Simulation summary

G₀W₀@r2SCAN gives orthorhombic Co₂Ga₃Y (Cmcm) an inelastic lifetime τ of 2 eV electrons in the G0W0 approximation of 5.2 fs, a mean free path for inelastic scattering of 2 eV electrons at the G0W0 level of 1.82 nm, a mean free path for inelastic scattering of 5 eV electrons at the G0W0 level of 0.7 nm, a G0W0 quasiparticle lifetime of holes 2 eV below the Fermi level of 3.0 fs and an inelastic mean free path (IMFP) of 2 eV holes from G₀W₀ of 0.3 nm. G₀W₀@r2SCAN gives cubic PRaRh (P2₁3) an inelastic lifetime τ of 2 eV electrons in the G0W0 approximation of 10.0 fs, a mean free path for inelastic scattering of 2 eV electrons at the G0W0 level of 2.2 nm, a mean free path for inelastic scattering of 5 eV electrons at the G0W0 level of 0.8 nm, a G0W0 quasiparticle lifetime of holes 2 eV below the Fermi level of 4.9 fs and an inelastic mean free path (IMFP) of 2 eV holes from G₀W₀ of 0.4 nm. G₀W₀@r2SCAN gives CoSn-type InNi an inelastic lifetime τ of 2 eV electrons in the G0W0 approximation of 8.3 fs, a mean free path for inelastic scattering of 2 eV electrons at the G0W0 level of 6.7 nm, a mean free path for inelastic scattering of 5 eV electrons at the G0W0 level of 2.3 nm, a G0W0 quasiparticle lifetime of holes 2 eV below the Fermi level of 3.1 fs and an inelastic mean free path (IMFP) of 2 eV holes from G₀W₀ of 0.4 nm. G₀W₀@r2SCAN gives Ir2TiAl (I4/mmm) an inelastic lifetime τ of 2 eV electrons in the G0W0 approximation of 2.9 fs, a mean free path for inelastic scattering of 2 eV electrons at the G0W0 level of 1.2 nm, a mean free path for inelastic scattering of 5 eV electrons at the G0W0 level of 1.1 nm, a G0W0 quasiparticle lifetime of holes 2 eV below the Fermi level of 13.9 fs and an inelastic mean free path (IMFP) of 2 eV holes from G₀W₀ of 5.8 nm.